First-principles data

When EtOH adsorbed on hydroxylated tetragonal SrTiO3(001), SrO-ended, with 3.3 OH that bridge two Sr and 3.3 lattice OH per nm² (non-dissociative adsorption, θ = 0.83 nm⁻²) is calculated with r2SCAN+rVV10 (remark: the real surface's reconstruction is left out; the surface is metastable, as it has a lower form; at best metastable, as a reacted form is lower in r2SCAN+rVV10), the shortest O(adsorbate)-Sr(surface) bond length is 2.65 Å, the minimum H···O distance of the O–H···O hydrogen bonds donated by the adsorbate is 1.69 Å and the largest change in O-H bond length on adsorption is 0.044 Å.